Computed values

Within PET-OMat-S (machine-learned potential), MgCdNF (P3m1, No. 156) (-1.5% biaxial strain parallel to (0001)) is found to have a frequency of the lowest Γ-point optical mode (negative values denote imaginary frequencies) of 66.53 cm^-1.
Ga3NAs2 (P3m1) was studied in LDA, where its DOS within ~0.2 eV of E_F equals 0.101 states/eV per atom.
Within HSE06@PBE, MgZnPI (P3m1, No. 156) (4 GPa) is found to have a computed E_g^dir of 1.951 eV.
Fe7Ga5BSi2 (Pmma, No. 51) was studied in GGA-PBE, where its maximum local spin moment equals 1.710 Bohr magnetons.